First-principles data

When As1 Cs2 F6 Rb1 (Fm$\bar{3}$m, cubic) ((110) in-plane biaxial strain of -1.2%) is calculated with DFT (r2SCAN), the E$_{strained}$ − E$_{unstrained}$ is 1.389 meV per atom and the mean in-plane stress (negative in compression) is -0.692 GPa.

We ran PET-OMAD-S (machine-learned potential) on Al5 As4 In1 P2 (P3m1, trigonal) (+2% axial strain in the [1$\bar{1}$00] direction) and found that its E$_{strained}$ − E$_{unstrained}$ is 2.655 meV per atom and its uniaxial stress (tension positive) is 1.876 GPa.

When D022 VPt$_{3}$ (I4/mmm, tetragonal) ((001) in-plane biaxial strain of -2.4%) is calculated with MEAM (force field), the E$_{strained}$ − E$_{unstrained}$ is 20.18 meV per atom and the mean in-plane stress (negative in compression) is -9.618 GPa.

We ran Stillinger-Weber (force field) on zinc-blende cadmium selenide (+2.25% strain along the [111] axis, no transverse cell relaxation) and found that its E$_{strained}$ − E$_{unstrained}$ is 4.332 meV per atom and its uniaxial stress (tension positive) is 2.204 GPa.

When Fe2 Ni1 Se4 (C2/m, monoclinic) (biaxially strained by -2.25% in the (001) plane, cell otherwise fixed) is calculated with PET-OMat-S (machine-learned potential), the E$_{strained}$ − E$_{unstrained}$ is 11.61 meV per atom and the mean in-plane stress (negative in compression) is -5.074 GPa.

When Pb2 S3 Sn2 Te1 (Pmm2, orthorhombic) (-2.4% axial strain in the [100] direction) is calculated with PET-OMat-S (machine-learned potential), the E$_{strained}$ − E$_{unstrained}$ is 2.095 meV per atom and the uniaxial stress (tension positive) is -0.990 GPa.

When MgHg3S4 (R3m) (+1.6% biaxial strain in the (0001) plane) is calculated with MACE-MPA-0+D3(BJ) (machine-learned potential), the E$_{strained}$ − E$_{unstrained}$ is 3.693 meV per atom and the mean in-plane stress (negative in compression) is 1.465 GPa.

We ran PET-OMAD-S (machine-learned potential) on Ba2 Cu1 O3 (Immm, orthorhombic) (-1.2% axial strain in the [010] direction) and found that its E$_{strained}$ − E$_{unstrained}$ is 0.992 meV per atom and its uniaxial stress (tension positive) is -1.508 GPa.